Calculated properties

We ran r2SCAN meta-GGA on SrRh6SiP3 (space group No. 187) and found that its electronic DOS at the Fermi energy is 0.44 per eV per atom.
We ran r2SCAN shifted to the HSE06 gap on SrCaGaGeN (space group No. 11) and found that its n(0) is 3.30, its high-frequency dielectric constant is 10.9, its n(589 nm) is 3.30, its birefringence Δn at long wavelengths is 0.794, its Δn at 589 nm is 0.877 and its lowest photon energy with direct absorption coefficient α_dir ≥ 1 μm⁻¹ is 1.49 eV.
When NiCu4 (space group I4/mmm) is calculated with r2SCAN meta-GGA, the formation enthalpy is 0.02 eV per atom.
When PtGe (space group No. 194) is calculated with r2SCAN meta-GGA, the rigidity modulus is 50.2 GPa, the Young's modulus of elasticity is 137 GPa, the Poisson's ratio σ is 0.36, the calculated density is 13 g/cm^3, the bulk modulus is 165 GPa and the universal anisotropy index (5G_V/GR + KV/KR − 6) is 1.4.
When Sr4SbAsN (space group No. 63) is calculated with r2SCAN+rVV10, the magnetic moment per atom is 0.06 μB per atom.
We ran r2SCAN+U on TlPuF4 (space group No. 123) and found that its volume per atom is 17.8 A^3/atom.
We ran r2SCAN meta-GGA on SrLa4Pd4 (space group No. 87) and found that its elastic modulus c11 is 63.7 GPa, its elastic modulus c12 is 27.3 GPa, its elastic modulus c13 is 28.4 GPa, its elastic modulus c33 is 92.8 GPa, its elastic modulus c44 is 11.9 GPa and its elastic modulus c66 is 14.3 GPa.
We ran r2SCAN+U on RaNpO3 (space group No. 74) and found that its average QTAIM charge of Ra is 1.61 e, its average QTAIM charge of Np is 2.46 e and its average QTAIM charge of O is -1.36 e.
When C17H16ClCuN3O2 (space group P21) is calculated with r2SCAN+rVV10, the Cu-site Vzz is -8.42 ×10²¹ V/m², the EFG asymmetry parameter η at the Cu site is 0.10, the Cu quadrupolar coupling magnitude is 44.8 MHz, the position of the highest-frequency peak in the copper NQR spectrum is 22.4 MHz, the Cl-site Vzz is 12.3 ×10²¹ V/m² and the EFG asymmetry parameter η at the Cl site is 0.10.
We ran HSE06 hybrid DFT on PdP2 (space group No. 205) and found that its computed band gap Eg is 0.37 eV. Measurements on PdP2 (C2/c) find a band gap of 0.65 eV.
When Rb2Mo2O7 (space group Ama2) is calculated with r2SCAN meta-GGA, the average QTAIM charge of Rb is 0.90 e, the average QTAIM charge of Mo is 2.73 e and the average QTAIM charge of O is -1.04 e.
When KLaPuBr6 (space group No. 163) is calculated with r2SCAN+rVV10, the formation enthalpy is -2.01 eV per atom.
When Cs2Ce2O5 (space group No. 12) is calculated with r2SCAN meta-GGA, the electron effective mass along the b axis is 11 m_e.
We ran r2SCAN meta-GGA on WFePt2 (space group Pmmm) and found that its NN Pt–Pt separation is 2.69 Å and its nearest-neighbour W–Fe distance is 2.70 Å.
When BaZnIn2Sn (space group Imm2) is calculated with r2SCAN meta-GGA, the elastic modulus c11 is 62.5 GPa, the elastic modulus c12 is 36.8 GPa, the elastic modulus c13 is 31.0 GPa, the elastic modulus c22 is 63.7 GPa, the elastic modulus c23 is 31.4 GPa and the elastic modulus c33 is 79.8 GPa.
We ran r2SCAN + SOC on La3ScSe6 (space group No. 36) and found that its hole-band spin splitting is 12 meV, its k-linear spin-splitting coefficient of the valence band is 0.10 eV Å and its energy separation of the spin-split conduction bands is 4 meV.
We ran r2SCAN+U on RbTlCoO3 (space group No. 2) and found that its electron effective mass is 0.51 m_e.
We ran r2SCAN meta-GGA on Nb2Zn3Al3 (space group Pmmm) and found that its average Bader volume per Nb atom is 18.1 Å3, its average Bader volume per Zn atom is 15.7 Å3 and its average Bader volume per Al atom is 12.7 Å3.
When Ti2PtIn (space group P4/mmm) is calculated with r2SCAN meta-GGA, the hyperbolic window width is 0.00 eV and the average interband dielectric loss factor ε″ over the 800–2500 nm band is 32.
We ran r2SCAN meta-GGA on Mn2AlC (space group No. 160) and found that its formation enthalpy is -0.18 eV per atom.
When IrSiTe (space group No. 14) is calculated with HSE06 hybrid DFT, the computed direct gap Eg^dir is 1.75 eV, the computed fundamental gap including spin–orbit effects is 1.51 eV and the computed min. direct gap (incl. SOC) is 1.73 eV.
When Sc2ZnP (space group No. 38) is calculated with r2SCAN meta-GGA, the Zn-site Vzz is 3.64 ×10²¹ V/m², the EFG asymmetry parameter η at the Zn site is 0.32, the Zn quadrupolar coupling magnitude is 10.7 MHz, the position of the highest-frequency peak in the zinc NQR spectrum is 3.16 MHz, the P-site Vzz is -2.07 ×10²¹ V/m² and the EFG asymmetry parameter η at the P site is 0.65.
We ran r2SCAN meta-GGA on CaZn6Si2 (space group No. 123) and found that its formation enthalpy is -0.14 eV per atom.
We ran HSE06 hybrid DFT on Y2AlF9 (space group No. 164) and found that its computed band gap Eg is 9.37 eV.